{"compound": "Ca₃Ga₄Si₂", "system": "(110)-oriented slab, approximately 8 Å thick, indexed in the ordered unit cell, with Y on the outermost Ca sites", "method": "MS0", "work function [eV]": 4.16}
{"compound": "TiFe₄Zn", "space_group": "F-43m", "system": "neutral Fe monovacancy (V_Fe), 24-atom host supercell", "method": "PBEsol+DMFT", "largest lasting moment of a d shell in the paramagnet [μB]": 1.354, "largest instantaneous moment of a d shell [μB]": 2.173}
{"compound": "RuRhPt6", "space_group": "P4/mmm", "system": "neutral Pt-on-Ru antisite, 32-atom cell, from the pure elements", "method": "r2SCAN+SOC", "remark": "doubtful: it includes the strain energy of another functional's geometry", "formation energy [eV]": -0.16}
{"compound": "CaH₂F₄", "space_group": "Fddd", "method": "HSE", "theoretical smallest direct gap [eV]": 9.997}